Computed values

rhombohedral AuBiMg₂Pd₄ [R3̄m] was studied in DFT (r2SCAN), where its resistivity times mean free path along worst axis equals 21.3 ×10⁻¹⁶ Ω m².
tetragonal Ag₆GaSb [P4/mmm] was studied in DFT (r2SCAN), where its resistivity times mean free path along worst axis equals 18.0 ×10⁻¹⁶ Ω m².
Within DFT (r2SCAN), tetragonal B₁₂BaY [P4/mmm] is found to have a resistivity times mean free path along worst axis of 43.1 ×10⁻¹⁶ Ω m².
Within r2SCAN+rVV10, monoclinic HfScTe₄ [P2/m] is found to have a resistivity times mean free path along worst axis of 45.5 ×10⁻¹⁶ Ω m².